Simulation summary

According to r2SCAN+rVV10, the reaction Al(CH3)2* → AlCH3* + CH3* (decomposition of an adsorbed fragment; the group's CH3 moves to a surface In atom that is three or more bonds from its site, and its Al atom bonds to a surface N atom that is two bonds from its site) at two bonded surface atoms (In-H and N-Al(CH3)2) on otherwise clean InN(10-10) (1.61 nm² cell) (remark: this method missed its lab check on barriers) has an activation barrier (from an intermediate) of 0.14 eV and a reverse barrier of 0.43 eV.